La$_{3}$Rh$_{2}$PtSn$_{3}$ (space group #189), (10$\bar{1}$0) facet, 12.9 Å thick film by vdW-DF2 => work function 3.2 eV
silver trifluoride (space group #62), (001) facet, 8.4 Å thick film by r2SCAN => work function 8.9 eV
Mg$_{5}$In$_{2}$Sn$_{2}$ (space group #12), (001) facet, 12.4 Å thick film by r²SCAN+SOC => work function 3.7 eV
Hf$_{2}$ZrTiTe$_{8}$ (space group #12), sheet, 2 layers thick by rVV10 => work function 5.0 eV
FeCo$_{4}$ (space group #166), (0001) facet, 12.0 Å thick film by PBEsol => work function 4.5 eV
TiNbSi$_{4}$ (space group #22), (110) facet, 8.3 Å thick film by r2SCAN => work function 4.2 eV
LuCo$_{2}$Ge$_{2}$ (space group #139), (100) facet, 3.9 Å thick film by r²SCAN+rVV10 => work function 4.5 eV
TiTaMo$_{2}$ (space group #99), (110) facet, 4.4 Å thick film by r²SCAN+SOC => work function 4.5 eV